Computed values

monoclinic PmTiO3Cl (C2/m); r2SCAN; phononic thermal conductivity κph parallel to the crystallographic a axis at 300 K from the BTE at the r2SCAN level: 1.70 W/m·K; κL along b at 300 K (r2SCAN, phonon BTE): 3.18 W/m·K; c-axis lattice thermal conductivity at 300 K from the Boltzmann transport equation with r2SCAN: 1.09 W/m·K; phonon mean free path at 50% cumulative lattice thermal conductivity at 300 K (BTE, r2SCAN): 5.1 nm; average lattice thermal conductivity κL at 300 K without isotope scattering (Boltzmann transport equation, r2SCAN): 1.97 W/m·K; four-phonon scattering fraction for heat-carrying modes at 300 K from the Boltzmann transport equation with r2SCAN: 16.9 %
tetragonal CuCd2GaTe4 (I-42m); r2SCAN; phononic thermal conductivity κph parallel to the crystallographic a axis at 300 K from the BTE at the r2SCAN level: 4.51 W/m·K; κL along b at 300 K (r2SCAN, phonon BTE): 4.51 W/m·K; c-axis lattice thermal conductivity at 300 K from the Boltzmann transport equation with r2SCAN: 4.11 W/m·K; phonon mean free path at 50% cumulative lattice thermal conductivity at 300 K (BTE, r2SCAN): 100.2 nm; average lattice thermal conductivity κL at 300 K without isotope scattering (Boltzmann transport equation, r2SCAN): 4.43 W/m·K; four-phonon scattering fraction for heat-carrying modes at 300 K from the Boltzmann transport equation with r2SCAN: 17.0 %
monoclinic Tb2C2Te (C2/c); r2SCAN (remark: without scattering by electrons; metallic, and in good metals electrons carry most of the heat; the lattice part leaves out scattering by electrons, so may be too high); phononic thermal conductivity κph parallel to the crystallographic a axis at 300 K from the BTE at the r2SCAN level: 2.76 W/m·K; κL along b at 300 K (r2SCAN, phonon BTE): 1.87 W/m·K; c-axis lattice thermal conductivity at 300 K from the Boltzmann transport equation with r2SCAN: 2.26 W/m·K; average lattice thermal conductivity κL at 300 K without isotope scattering (Boltzmann transport equation, r2SCAN): 2.36 W/m·K; largest eigenvalue of κ_lat (r2SCAN, phonon BTE, T = 300 K): 2.91 W/m·K
Sr4SiAs4 (P-43n); r2SCAN+rVV10; phononic thermal conductivity κph parallel to the crystallographic a axis at 300 K from the BTE at the r2SCAN level: 2.24 W/m·K; κL along b at 300 K (r2SCAN, phonon BTE): 2.24 W/m·K; c-axis lattice thermal conductivity at 300 K from the Boltzmann transport equation with r2SCAN: 2.24 W/m·K; phonon mean free path at 50% cumulative lattice thermal conductivity at 300 K (BTE, r2SCAN): 67.4 nm; average lattice thermal conductivity κL at 300 K without isotope scattering (Boltzmann transport equation, r2SCAN): 2.24 W/m·K; four-phonon scattering fraction for heat-carrying modes at 300 K from the Boltzmann transport equation with r2SCAN: 3.0 %
orthorhombic Ag2O3 (Fdd2); r2SCAN; phononic thermal conductivity κph parallel to the crystallographic a axis at 300 K from the BTE at the r2SCAN level: 33.46 W/m·K; κL along b at 300 K (r2SCAN, phonon BTE): 24.16 W/m·K; c-axis lattice thermal conductivity at 300 K from the Boltzmann transport equation with r2SCAN: 12.96 W/m·K; phonon mean free path at 50% cumulative lattice thermal conductivity at 300 K (BTE, r2SCAN): 84.2 nm; average lattice thermal conductivity κL at 300 K without isotope scattering (Boltzmann transport equation, r2SCAN): 23.94 W/m·K; four-phonon scattering fraction for heat-carrying modes at 300 K from the Boltzmann transport equation with r2SCAN: 5.7 %
trigonal Mg2Ga2SeS4 (P-3m1); r2SCAN+rVV10; phononic thermal conductivity κph parallel to the crystallographic a axis at 300 K from the BTE at the r2SCAN level: 13.10 W/m·K; κL along b at 300 K (r2SCAN, phonon BTE): 13.10 W/m·K; phonon mean free path at 50% cumulative lattice thermal conductivity at 300 K (BTE, r2SCAN): 43.4 nm; four-phonon scattering fraction for heat-carrying modes at 300 K from the Boltzmann transport equation with r2SCAN: 6.3 %; largest eigenvalue of κ_lat (r2SCAN, phonon BTE, T = 300 K): 13.10 W/m·K
trigonal Hf2(CN2)N2 (P-3m1); r2SCAN; phononic thermal conductivity κph parallel to the crystallographic a axis at 300 K from the BTE at the r2SCAN level: 3.84 W/m·K; κL along b at 300 K (r2SCAN, phonon BTE): 3.84 W/m·K; c-axis lattice thermal conductivity at 300 K from the Boltzmann transport equation with r2SCAN: 3.11 W/m·K; phonon mean free path at 50% cumulative lattice thermal conductivity at 300 K (BTE, r2SCAN): 9.5 nm; average lattice thermal conductivity κL at 300 K without isotope scattering (Boltzmann transport equation, r2SCAN): 3.60 W/m·K; four-phonon scattering fraction for heat-carrying modes at 300 K from the Boltzmann transport equation with r2SCAN: 23.1 %